normal O site near the interface of an amorphous Al2O3 film on amorphous InGaZnO4, 3.1 Å into the amorphous Al2O3 from interface 2, total charge +1, reaction: O-H → H on another O, sought towards the channel's middle / DFT (r2SCAN) (remark: one path at one site in one model; may include a change elsewhere in the stack; an end point may not be fully relaxed; the products have a lower arrangement; only H's modes are counted; not checked against measurements) / ΔZPE of the forward barrier for H -0.147 eV / ΔE_ZPE‡ (forward, D) -0.104 eV / zero-point correction to the reverse barrier with hydrogen -0.139 eV / zero-point shift of the backward barrier, ²H -0.099 eV / ΔZPE of reaction for H -0.007 eV / ZPE correction to ΔE_rxn with D in place of H -0.005 eV
a regular Si-O bond near the interface of nitrided SiO2 on 4H-SiC(11-20), 0.7 Å into the amorphous SiO2 from interface 1, total charge 0, reaction: Si-O + H2O → Si-OH + H-O / DFT (r2SCAN) (remark: one path at one site in one model; may include a change elsewhere in the stack; only H's modes are counted; not checked against measurements) / ΔZPE of the forward barrier for H -0.141 eV / ΔE_ZPE‡ (forward, D) -0.100 eV / zero-point correction to the reverse barrier with hydrogen -0.129 eV / zero-point shift of the backward barrier, ²H -0.091 eV / ΔZPE of reaction for H -0.012 eV / ZPE correction to ΔE_rxn with D in place of H -0.009 eV
oxygen vacancy (V_O) close to the interface between amorphous SiO2 and amorphous InGaZnO4, 5.9 Å into the amorphous SiO2 from interface 2, total charge 0, reaction: Si-Si + H2 → Si-H + H-Si / DFT (r2SCAN) (remark: one path at one site in one model; may include a change elsewhere in the stack; only H's modes are counted; not checked against measurements) / ΔZPE of the forward barrier for H 0.059 eV / ΔE_ZPE‡ (forward, D) 0.042 eV / zero-point correction to the reverse barrier with hydrogen -0.109 eV / zero-point shift of the backward barrier, ²H -0.077 eV / ΔZPE of reaction for H 0.168 eV / ZPE correction to ΔE_rxn with D in place of H 0.119 eV
regular Ga-O bond near the interface of Al2O3 on Ga-terminated GaAs(001), 0.6 Å into the amorphous Al2O3 from interface 1, the upper cation-terminated (001) face of GaAs against Al2O3, total charge 0, reaction: Ga-O + H2 → Ga-H + H-O / DFT (r2SCAN) (remark: one path at one site in one model; only H's modes are counted; not checked against measurements) / ΔZPE of the forward barrier for H 0.004 eV / ΔE_ZPE‡ (forward, D) 0.003 eV / zero-point correction to the reverse barrier with hydrogen -0.102 eV / zero-point shift of the backward barrier, ²H -0.072 eV / ΔZPE of reaction for H 0.107 eV / ZPE correction to ΔE_rxn with D in place of H 0.075 eV
three-coordinated Si dangling-bond site (all three neighbours O) near the interface of SiO2 on a Si(001) substrate, interface model 2, 2.6 Å into the amorphous SiO2 from interface 1, total charge 0, reaction: Si• + NH3 → Si-NH2 + H / DFT (r2SCAN) (remark: one path at one site in one model; the released atom ends up bonded, not free; an end point may not be fully relaxed; a higher saddle may be missing; more than one step, with one saddle converged; the path dips below its end; only H's modes are counted, with one too many at the saddle; not checked against measurements) / ΔZPE of the forward barrier for H 0.008 eV / ΔE_ZPE‡ (forward, D) 0.006 eV / zero-point correction to the reverse barrier with hydrogen 0.253 eV / zero-point shift of the backward barrier, ²H 0.179 eV / ΔZPE of reaction for H -0.245 eV / ZPE correction to ΔE_rxn with D in place of H -0.173 eV
oxygen vacancy (V_O) close to the interface between amorphous Al2O3 and amorphous SiO2, 0.5 Å into the amorphous SiO2 from interface 1, total charge +1, reaction: H in the O vacancy → the vacancy + H on a nearby anion / DFT (r2SCAN) (remark: one path at one site in one model; more than one step, with one saddle converged; the products have a lower arrangement; only H's modes are counted; not checked against measurements) / ΔZPE of the forward barrier for H -0.055 eV / ΔE_ZPE‡ (forward, D) -0.039 eV / zero-point correction to the reverse barrier with hydrogen -0.146 eV / zero-point shift of the backward barrier, ²H -0.103 eV / ΔZPE of reaction for H 0.091 eV / ZPE correction to ΔE_rxn with D in place of H 0.065 eV
N dangling bond bonded to two Ga and one Al, close to the interface of Si3N4 on polar Al0.25Ga0.75N faces, 0.9 Å into the Al0.25Ga0.75N from interface 2, the N face, (000-1), of Al0.25Ga0.75N against Si3N4, total charge 0, reaction: N• + H2 → N-H + H / DFT (r2SCAN) (remark: one path at one site in one model; the released atom ends up bonded, not free; only H's modes are counted; not checked against measurements) / ΔZPE of the forward barrier for H -0.077 eV / ΔE_ZPE‡ (forward, D) -0.054 eV / zero-point correction to the reverse barrier with hydrogen -0.196 eV / zero-point shift of the backward barrier, ²H -0.138 eV / ΔZPE of reaction for H 0.119 eV / ZPE correction to ΔE_rxn with D in place of H 0.084 eV
regular In–O bond near the a-Al2O3/bixbyite In2O3(001) interface, 0.6 Å into the bixbyite In2O3 from interface 2, total charge 0, reaction: In-O + H2O → In-OH + H-O / DFT (r2SCAN) (remark: one path at one site in one model; the reactants have a lower arrangement; only H's modes are counted, with one too many at the saddle; not checked against measurements) / ΔZPE of the forward barrier for H -0.127 eV / ΔE_ZPE‡ (forward, D) -0.090 eV / zero-point correction to the reverse barrier with hydrogen -0.131 eV / zero-point shift of the backward barrier, ²H -0.092 eV / ΔZPE of reaction for H 0.004 eV / ZPE correction to ΔE_rxn with D in place of H 0.003 eV